DFT results

r²SCAN+U run on Sr3CoRuO6 in #15 finished: mean phonon frequency (Sr) = 147 cm-1, mean phonon frequency (Co) = 176 cm-1, mean phonon frequency (Ru) = 257 cm-1, mean phonon frequency (O) = 383 cm-1
DFT (r2SCAN) run on ThCr2Si2-type ScCo2Si2 finished: mean phonon frequency (Sc) = 185 cm-1, mean phonon frequency (Co) = 251 cm-1, mean phonon frequency (Si) = 366 cm-1
r²SCAN+U run on Sr3Fe2(SeO3)6 in R-3c finished: mean phonon frequency (Sr) = 128 cm-1, mean phonon frequency (Fe) = 244 cm-1, mean phonon frequency (Se) = 254 cm-1, mean phonon frequency (O) = 424 cm-1
DFT (r2SCAN) run on potassium iodate in #161 finished: mean phonon frequency (K) = 103 cm-1, mean phonon frequency (I) = 196 cm-1, mean phonon frequency (O) = 371 cm-1
DFT (r2SCAN) run on RbHfF5 in #64 finished: mean phonon frequency (Rb) = 72 cm-1, mean phonon frequency (Hf) = 175 cm-1, mean phonon frequency (F) = 308 cm-1
DFT (r2SCAN) run on Ti3Zn3N in #227 finished: mean phonon frequency (Ti) = 231 cm-1, mean phonon frequency (Zn) = 175 cm-1, mean phonon frequency (N) = 489 cm-1
r²SCAN+rVV10 run on ordered SrAgSb0.5P0.5 in #187 finished: mean phonon frequency (Sr) = 105 cm-1, mean phonon frequency (Ag) = 94 cm-1, mean phonon frequency (Sb) = 120 cm-1, mean phonon frequency (P) = 187 cm-1
DFT (r2SCAN) run on purple plague (AuAl2) in #225 finished: mean phonon frequency (Au) = 103 cm-1, mean phonon frequency (Al) = 254 cm-1
DFT (r2SCAN) run on Ba3HfIr2O9 in P63/mmc finished: mean phonon frequency = 305 cm-1, Debye temperature of the mean phonon frequency = 586 K, widest phonon gap = 95 cm-1, zero point energy = 56.8 meV/atom, isochoric specific heat at 298 K = 0.271 J/(g K)
r²SCAN+U run on BaMg4Mn6O15 in #229 finished: mean phonon frequency = 368 cm-1, Debye temperature of the mean phonon frequency = 705 K, widest phonon gap = 0 cm-1, zero point energy = 68.4 meV/atom, isochoric specific heat at 298 K = 0.612 J/(g K)
r²SCAN+U run on LiNi(SO4)F in P-1 finished: mean phonon frequency (Li) = 355 cm-1, mean phonon frequency (Ni) = 222 cm-1, mean phonon frequency (S) = 691 cm-1, mean phonon frequency (O) = 521 cm-1, mean phonon frequency (F) = 324 cm-1
DFT (r2SCAN) run on Zr2Ni2GaBi in I-42d finished: mean phonon frequency (Zr) = 173 cm-1, mean phonon frequency (Ni) = 197 cm-1, mean phonon frequency (Ga) = 163 cm-1, mean phonon frequency (Bi) = 115 cm-1
DFT (r2SCAN) run on Y4PtGa12 in #229 finished: mean phonon frequency (Y) = 146 cm-1, mean phonon frequency (Pt) = 94 cm-1, mean phonon frequency (Ga) = 143 cm-1
DFT (r2SCAN) run on zinc indate in #62 finished: mean phonon frequency (Zn) = 185 cm-1, mean phonon frequency (In) = 171 cm-1, mean phonon frequency (O) = 427 cm-1
r²SCAN+rVV10 run on HgZn2Se3 in #9 finished: mean phonon frequency (Hg) = 61 cm-1, mean phonon frequency (Zn) = 145 cm-1, mean phonon frequency (Se) = 158 cm-1
DFT (r2SCAN) run on LaMg2Ni in #63 finished: mean phonon frequency (La) = 82 cm-1, mean phonon frequency (Mg) = 214 cm-1, mean phonon frequency (Ni) = 108 cm-1